DFT results

Formula, Symmetry, System, Method, Remark, Result
the reaction Ti(cyclo[CCHCHCHCHCH])* → Ti* + cyclo[CCHCHCHCHCH]* on Si/Ti-terminated C54-TiSi2(131) (axes a < b < c), -, -, r2SCAN+rVV10//rev-vdW-DF2, the same calculation in rev-vdW-DF2 missed its lab check, activation energy from the adsorbed reactant 1.79 eV
tungsten disulphide, P6_3/mmc, "2H structure, tensile strain applied along [2-1-10], other strain components free to relax", r2SCAN+rVV10, the structure may change to another form before the highest stress, gap between the layers (at 17.2% tensile strain) 2.971 Å; gap between the layers (at 17.5% tensile strain) 2.948 Å; gap between the layers (at 17.8% tensile strain) 2.957 Å; gap between the layers (at 18.1% tensile strain) 2.956 Å; gap between the layers (at 18.8% tensile strain) 2.959 Å; gap between the layers (at 19.4% tensile strain) 2.957 Å
"the aqueous conversion of [Fe(C2H5O7P2)(H2O)4]⁻ (octahedral, quintet, ligand bound by 2 phosphoryl O, protonated at alcohol O and phosphoryl O) to [Fe(C2H5O7P2)(H2O)5]⁻ (octahedral, quintet, ligand bound by 1 phosphoryl O, protonated at alcohol O and phosphoryl O)", -, "balanced by liquid water; ligand, in any protonation state: 1-hydroxyethane-1,1-diphosphonate", ωB97M-V/SMD//B3LYP-D4 with no outer waters, not checked against measurements, change in standard Gibbs free energy at 25 °C 13.9 kJ/mol
interstitial N near the Si4O5N2/Si(001) interface, -, "Δz = 1.5 Å into Si from interface 2, 3 Si bonded in the +1 state, 2 Si in the -1 state", HSE, one site in one model; the defect moves or rebonds away from this site, "total spin magnetization in charge state +1 0.00 Bohr magnetons; closest-neighbor bond length of the N atom, to Si, charge state +1 1.724 Å; q_IAO(N), charge state +1 -1.06 e"
beta-silicon nitride, P6_3/m, "(v_N–C_Si) defect complex, at the N site with 3 Si neighbors (average distance 1.73 Å), spin moment 1 μB in the +2 charge state and 0 μB in the +1 charge state", r²SCAN, "one charge is never the lowest (negative U); one charge would lose its carrier to a band; such barriers missed their lab check, and real ones can be far lower", "hole capture barrier Eb (classical, CCD, initial charge state q = +1) 0.47 eV"
Ti2AlC, P63/mmc, "V migration by the vacancy mechanism, starting from V on Al's site and a vacancy of Al, whose lowest pair has V moved to Ti's site", r²SCAN, not checked against measurements; the host rearranges differently round the pair and the lone vacancy, solute–vacancy binding enthalpy at 0 K (positive when the pair is bound) 0.07 eV
wurtzite aluminum nitride, P6_3mc, "(Zr_Al–B_Al) defect complex, charge -1, spin 1, about Cs symmetry, nucleus: Al with 4 N at 1.87 to 1.90 Å, 5.39 Å from the atom with the most spin, mean of 2 alike", HSE, sensitive to the k-mesh; the isotropic part lacks core polarization, principal ²⁷Al hyperfine coupling of smallest magnitude 8.31 MHz; ²⁷Al principal hyperfine constant Aii (middle in magnitude) 8.57 MHz; ²⁷Al principal hyperfine constant Aii (largest in magnitude) 10.3 MHz
the reactant complex of the gas-phase protolysis Ga(C2H5)3 + CH3C(O)OH → Ga(CH3C(O)O)(C2H5)2 + C2H6, -, singlet, r2SCAN-D4//ωB97X-D3(BJ), not checked against measurements, "enthalpy minus the summed enthalpies of the isolated reactants, all at 298 K -63.0 kJ/mol"
the reaction Rh(CH2CHCHCH2)(Cp)* → Rh(cyclo[CCHCHCHCH])(CH2CHCHCH2)* + H* on Rh(111) precovered with 5.7 NH per nm², -, 1.57 nm² cell, harmonic transition-state theory on RPBE//rev-vdW-DF2, "an adsorbate's ring lies on the surface, and has nearly left its metal; an adsorbed state may be short-lived; may be too fast, as any rise to the separated fragments isn't counted; the reactant is unbound in this method, so this means little", "200 °C forward rate constant, log10(k/s⁻¹) 8.1; 300 °C forward rate constant, log10(k/s⁻¹) 8.9; 400 °C forward rate constant, log10(k/s⁻¹) 9.6"
α-cristobalite SiO2(101) slab bearing 4.9 single silanols (≡Si-OH) per square nanometer of surface, -, "band of the O-H stretch of weakly hydrogen-bonded OH bonded to Si (3 modes per cell) at the reacting site after the step O-SiMe3* + SiCl4 → O-SiCl3* + SiMe3Cl (earlier: SiMe3(NMe2) binds at O-H and loses NMe2 as HNMe2), slab model with a cell area of 1.6 nm²", r2SCAN+rVV10, such values missed their lab check in r2SCAN+rVV10; the product may have lower forms, lowest harmonic frequency in the band 3749 cm-1; ν̃_harm of the band's highest-wavenumber component 3772 cm-1; harmonic vibrational frequency for an electric field normal to the surface 3750 cm-1; ω_harm (E ∥ surface) 3761 cm-1
"silicon nitride wet-etch step in which water, aided by H3PO4, cleaves the Si-N bond of the model cluster SiF3-NHSiF3 in aqueous solution", -, "3 additional explicit H₂O, etchant at 1 mol L⁻¹, associative reaction path", ωB97M-V/C-PCM//B3LYP-D4, this method missed its lab check, "complexation free energy at 25 °C (reactant complex minus separated reactants) 25.8 kJ/mol; G_rel of the 1st intermediate (adduct, T = 25 °C, referenced to separated reactants) 5.7 kJ/mol; free energy of the second transition state (Si–O bond formation and hydrogen transfer) with respect to the isolated reactants at 25 °C 39.1 kJ/mol; ΔG of the second intermediate vs. separated reactants (adduct, 25 °C) 18.2 kJ/mol; Gibbs free energy change at 25 °C from the separated reactants to the third transition state (2 H transfers) 46.3 kJ/mol; G_rel of the 3rd intermediate (adduct, T = 25 °C, zero at isolated reactants) -9.9 kJ/mol"
adsorbed MoO2Br2 on the Mo–Si-terminated t-MoSi2(110) surface (t = tetragonal), -, -, detailed balance with unit sticking on RPBE//rev-vdW-DF2, the same calculation in rev-vdW-DF2 missed its lab check on binding energies, log10 k_des(200 °C) in s⁻¹ -3.5; log10 k_des(300 °C) in s⁻¹ 0.3; log10 k_des(400 °C) in s⁻¹ 2.9
cubic diamond (carbon), -, "(O_C–Be_C) defect complex, total spin moment of 1 μB in the -1 charge state and 0 μB in the -2 charge state", HSE, such values missed their lab check, PL band width W(0 K) for electron capture by the -1 state 0.27 eV; emission linewidth at 0 K for hole capture by the -2 charge state 0.33 eV
SiO2/4H-SiC(11-20) interface, -, C atom (bonded to 4 Si at 1.85 to 2.15 Å; 3.0 Å from the defect's centre; 3.8 Å into the 4H-SiC from the interface) at a C vacancy (charge -2; 6.9 Å into the 4H-SiC from the interface) in a stack, PBEsol ΔSCF on HSE06 geometries, atoms' shifts narrowly missed their lab check; one small model of the interface, "C 1s XPS chemical shift from the mean binding energy in the defect-free 4H-SiC interior -1.26 eV; initial-state term of the C 1s XPS chemical shift, measured from the mean peak position within the 4H-SiC of the defect-free model -1.05 eV; screening contribution to the C 1s binding-energy shift, referenced to the average peak position inside the 4H-SiC without the defect -0.21 eV"
diffusion of P along the coincidence interface between Rh(111) and N-terminated TiN(111), -, "16:13 surface unit cells, twist angle 13.9°, in-plane strain in TiN of -0.4% and -0.4%", RPBE, the same calculation in r2SCAN missed its lab check; an idealized interface, solute segregation energy from the preferred site in bulk rhodium (negative for binding) -1.11 eV
"Ga_Si substitutional defect near the Si3N4/GaN interface, polar-face model", -, "a-Si3N4/GaN(0001) Ga-face, interface 1, 2.6 Å into the a-Si3N4, site bonded to 4 N", HSE, one site in one model; the defect moves or rebonds away from this site, "total spin magnetization in charge state -1 0.00 Bohr magnetons; closest-neighbor bond length of the Ga atom, to N, charge state -1 1.770 Å; q_IAO(Ga), charge state -1 0.88 e"
a-In-Zn-O (cation ratio In:Zn = 2:1), -, "O atom (bonded to 1 In and 2 Zn; 3.35 Å from the defect) at an O vacancy holding two H (charge +2; as one H on metal and a hydroxyl; the missing O was bonded to 4 In; nearest metals In at 1.9 Å, In at 2.4 Å, In at 2.5 Å, In at 2.9 Å and Zn at 3.5 Å)", LAK on r2SCAN geometries, such values missed their lab check; a learned potential made the glass, ¹⁷O QCC (C_Q) -1.90 MHz
an O vacancy with added 2 H near the interface of orthorhombic Hf0.5Zr0.5O2(100) on amorphous Al2O3, -, 0.7 Å into the amorphous Al2O3 from interface 1, HSE, one site in one model; a lower structure may be missing; the passivant doesn't stay bonded at the defect; not checked against measurements, binding energy (positive if bound) relative to 2 free H atoms (Fermi level at the VBM of orthorhombic Hf0.5Zr0.5O2) 9.87 eV
"GaN(0001), with H on three in four of the top Ga atoms", -, "recoil ejection of N from the surface, outward normal impulse on the nitrogen atom, bound to the surface via 4 gallium neighbors and recessed 2.31 Å from the highest atom, recoil energy 11.93 eV, one trajectory in a 1.05 nm² cell at 0 K", r2SCAN molecular dynamics, -, rise in potential energy 4.29 fs into the simulation 1.35 eV; rise in potential energy 8.95 fs into the simulation 3.11 eV; rise in potential energy 13.29 fs into the simulation 4.60 eV; rise in potential energy 20.12 fs into the simulation 6.77 eV; rise in potential energy 27.63 fs into the simulation 8.75 eV; rise in potential energy 37.94 fs into the simulation 8.96 eV
amorphous HfO2 with 6.7 OH/nm², -, "reaction O-AlMe2* + H2O → O-AlMe(OH)* + CH4 (co-reactant's ligand exchange; following O-H* + AlMe3 → O-AlMe2* + CH4; the grafted Al is bonded to one O and one OH of the surface), 1.19 nm² simulation cell", transition-state theory on ωB97M-V//r2SCAN+rVV10, r2SCAN+rVV10 missed its lab check on barriers; a higher saddle may lie on the way; one patch of a glass that a learned potential made; the barrier may be largely the molecule's release from another site; this method's largest rise lies between other states, "log10 of the number of barrier crossings per second per free site from the gas at 1 Torr, 100 °C -1.3; log10 of the number of barrier crossings per second per free site from the gas at 1 Torr, 200 °C -0.7; log10 of the number of barrier crossings per second per free site from the gas at 1 Torr, 300 °C -0.3; log10 of the number of barrier crossings per second per free site from the gas at 1 Torr, 400 °C 0.0; log10 of the rate constant in s⁻¹ from the adsorbed state at 100 °C 1.3; log10 of the rate constant in s⁻¹ from the adsorbed state at 200 °C 3.8"
"amorphous multicomponent oxide with In, Ga and Zn cations in a mole ratio of 5:1:6", -, "Zn atom (with a share of the trapped electrons; neighbours O at 1.97, 2.01 and 2.16 Å; nearest metal In at 2.71 Å; 1.57 Å from the defect) at an O vacancy (charge 0; the missing O was bonded to 3 In and 1 Zn; nearest metals Zn at 1.6 Å, In at 2.1 Å, In at 2.3 Å, In at 2.8 Å and In at 2.9 Å)", r2SCAN ΔSCF, not checked against measurements; a learned potential made the glass, "Zn 2p chemical shift in binding energy, referenced to the average of all Zn sites in the defect-free film 0.33 eV"
"SiH3CH3* → SiH2CH3* + H* on F-precovered, Si-terminated Mo3Si(110) (17.7 F/nm²)", -, periodic surface cell of 1.35 square nanometres, optB88-vdW//rev-vdW-DF2, "not checked against measurements; the surface itself rearranges; the layer rearranges into a higher form than its reference, and a lower one may exist; an adsorbed state may be short-lived", "reaction energy relative to isolated adsorbed species, without coadsorbate interactions 1.45 eV"
clean Cu(100) surface, -, "C atom (in C6H18N3Sn; bonded to 3 H and N; one of 6 alike) of reacted Sn(NMe2)4 (split into C6H18N3Sn (on Cu) and C2H6N (on Cu)), adsorption density 0.99 nm⁻²", RPBE ΔSCF on r2SCAN+rVV10 geometries, "its lab check passed, but had no case like this; other products may be lower", "binding energy of the C 1s photoemission line (zero at the Fermi level, calibrated using one measured line) 285.37 eV"
hydrogen interstitial (H_i) in amorphous In-Ge oxide with In:Ge = 5:1, -, "EF at the CBM, referenced to ½H2", DD-PBE0, a learned potential made the glass; not checked against measurements, "standard deviation across samples of the minimum formation energy over all sites, charge +1 0.27 eV; SD over samples of E_f at the most stable site (q = -1, hydride only at q = -1) 0.18 eV"
amorphous InGaZnO4 with 6.9 OH per nm², -, "C atom (bonded to N and 3 C; C-N 1.47 Å, C-C 1.53 Å) of intact adsorbed SiH2(NHtBu)2, coverage 0.43 per nm²", HSE06 ΔSCF on r2SCAN+rVV10 geometries, "its lab check passed, but had no case like this; one small patch, and a learned potential made the glass; the surface is metastable, as it has a lower form; a bond of the surface opens", "C 1s binding energy (referenced to the vacuum level of the adsorbate-free surface, calibrated to one measured line) 290.60 eV"
a shorted capacitor of wurtzite Al0.67Sc0.33N (0001) between Ti-ended TiN(111) electrodes, -, "8 cation planes thick, ordered alloy with zigzag chains of the rarer cation, rock-salt TiN strained to fit the film, abrupt single-domain model, with Ru in place of the metal of the electrode's first plane at its top interface, at the bottom electrode", r2SCAN+rVV10, this method missed its lab check; the electrode is strained by up to 5.6%; an electrode reconstructed; includes any change in the interface's bonding, electron barrier with polarization pointing away from the electrode minus that with it pointing toward the electrode -1.01 eV; λ_eff -0.040 Å
tantalum mononitride, P-6m2, "Li dissolved, chemical-potential range limited by precipitation of the pure elements or by vacancies forming spontaneously, without other compounds as competing phases", r²SCAN, this method missed its lab check; a structure wasn't relaxed in its final electronic state; this route is in doubt, "equilibrium activation energy Q for diffusion via Ta vacancies in the Ta-rich limit, measured from its lowest-energy site 5.66 eV; equilibrium Ea for Ta-vacancy-assisted diffusion from the ground-state site, N-rich 3.01 eV"
pentatitanium trisilicide, P6_3/mcm, "Mn5Si3-type crystal, [10-10] tensile test, cell otherwise free to relax", r²SCAN, -, transverse strain perpendicular to the loading direction and to [-12-10] at 1% tensile strain -0.1 %; transverse strain perpendicular to the loading direction and to [-12-10] at 2.5% tensile strain -0.3 %; transverse strain perpendicular to the loading direction and to [-12-10] at 5% tensile strain -0.5 %; transverse strain perpendicular to the loading direction and to [-12-10] at 7.5% tensile strain -0.8 %; transverse strain perpendicular to the loading direction and to [-12-10] at 10% tensile strain -1.0 %; transverse strain perpendicular to the loading direction and to [-12-10] at 12.5% tensile strain -1.3 %
(111)-oriented polar orthorhombic Hf0.5Zr0.5O2 (space group Pca2_1) between short-circuited (0001)-oriented ruthenium electrodes, -, "6 cation planes thick, ordered alloy, hcp Ru strained to fit the film, abrupt single-domain model, polarization counted from cubic fluorite, with Mg in place of all the outermost cations and 1 O removed for each outermost cation at its top interface, at the bottom electrode", LDA on r2SCAN+rVV10 geometries, the same calculation in r2SCAN+rVV10 missed its lab check; includes any change in the interface's bonding, electron barrier with polarization pointing away from the electrode minus that with it pointing toward the electrode -0.22 eV
an N vacancy near the interface of Al2SiO5 on GaN(0001), -, "1.5 Å into the GaN from interface 1, the Ga face, (0001), of GaN against Al2SiO5, at a site bonded to 4 Ga", TASK, one site in one model; a charge may be bound only by the small cell; the same calculation in HSE06 missed its lab check, effective correlation energy U_eff at charge state -1 1.88 eV; effective correlation energy U_eff at charge state -2 -0.20 eV
a-In-Ga-O (cation ratio In:Ga = 1:5), -, "Ga atom (neighbours O at 1.83, 1.85 and 1.87 Å; H at 1.52 Å; nearest metal Ga at 2.83 Å; 1.52 Å from the defect) at an O vacancy holding two H (charge 0; as two H on metals; the missing O was bonded to 3 Ga; nearest metals Ga at 1.9 Å, Ga at 1.9 Å, Ga at 2.1 Å, Ga at 3.1 Å and Ga at 3.6 Å)", r²SCAN, such values missed their lab check; a learned potential made the glass, ⁷¹Ga quadrupole coupling constant (C_Q) -30.7 MHz; EFG asymmetry parameter η 0.67
outward diffusion of F at the Al-terminated θ-CuAl2(001) surface, -, "the most weakly bound atom of an adsorbed layer of 5.5 F atoms/nm² (4 per cell), with the others left on the surface, from its most stable site up to 2.15 Å deep to that on the surface", rev-vdW-DF2 + harmonic transition-state theory, not checked against measurements; the saddle leads to a state with another adatom moved, "log₁₀ k (T = 200 °C, k in s⁻¹) 6.6; log₁₀ k (T = 300 °C, k in s⁻¹) 7.8; log₁₀ k (T = 400 °C, k in s⁻¹) 8.6"